Crystal	Symmetry	Theory	Remark	Result
Fe(CO<sub>3</sub>)(O<sub>2</sub>)	P1	r2SCAN+U+rVV10 and HSE06	signs depend on the cell's orientation	piezoelectric strain coefficient d<sub>31</sub> -0.2 pC/N; piezoelectric strain coefficient d<sub>32</sub> 1.2 pC/N; piezoelectric strain coefficient d<sub>33</sub> -4.9 pC/N; piezoelectric strain coefficient d<sub>34</sub> -11.5 pC/N; piezoelectric strain coefficient d<sub>35</sub> -8.5 pC/N; piezoelectric strain coefficient d<sub>36</sub> 2.7 pC/N
KHC<sub>4</sub>O<sub>4</sub>Cl<sub>2</sub>	P1	r2SCAN	signs depend on the cell's orientation	piezoelectric strain coefficient d<sub>31</sub> 3.7 pC/N; piezoelectric strain coefficient d<sub>32</sub> -0.2 pC/N; piezoelectric strain coefficient d<sub>33</sub> -12.4 pC/N; piezoelectric strain coefficient d<sub>34</sub> -5.9 pC/N; piezoelectric strain coefficient d<sub>35</sub> -0.6 pC/N; piezoelectric strain coefficient d<sub>36</sub> -6.2 pC/N
GaO	P4<sub>1</sub>2<sub>1</sub>2	r2SCAN	signs depend on the cell's orientation	piezoelectric strain coefficient d<sub>14</sub> -2.4 pC/N
ZrRhSb	F-43m	r2SCAN	signs depend on the cell's orientation	piezoelectric strain coefficient d<sub>14</sub> -4.4 pC/N
TaSb3O8	Pc	r2SCAN	signs depend on the cell's orientation	piezoelectric strain coefficient d<sub>31</sub> 12.7 pC/N; piezoelectric strain coefficient d<sub>32</sub> 0.5 pC/N; piezoelectric strain coefficient d<sub>33</sub> -1.0 pC/N; piezoelectric strain coefficient d<sub>35</sub> 0.5 pC/N
ordered MgTe<sub>0.8</sub>S<sub>0.2</sub>	P3m1	r2SCAN+rVV10 and r2SCAN	signs depend on the cell's orientation	piezoelectric strain coefficient d<sub>15</sub> 10.5 pC/N; piezoelectric strain coefficient d<sub>22</sub> -2.9 pC/N; piezoelectric strain coefficient d<sub>31</sub> 4.7 pC/N; piezoelectric strain coefficient d<sub>33</sub> -10.3 pC/N
Ca3Al3SbSi2O14	P321	r2SCAN	signs depend on the cell's orientation	piezoelectric strain coefficient d<sub>11</sub> -4.3 pC/N; piezoelectric strain coefficient d<sub>14</sub> 7.6 pC/N
Fe<sub>6</sub>OF<sub>11</sub>	Cm	r2SCAN+U and HSE06	signs depend on the cell's orientation	piezoelectric strain coefficient d<sub>11</sub> -2.0 pC/N; piezoelectric strain coefficient d<sub>12</sub> 0.9 pC/N; piezoelectric strain coefficient d<sub>13</sub> 0.8 pC/N; piezoelectric strain coefficient d<sub>15</sub> -1.9 pC/N; piezoelectric strain coefficient d<sub>24</sub> -0.6 pC/N; piezoelectric strain coefficient d<sub>26</sub> -0.2 pC/N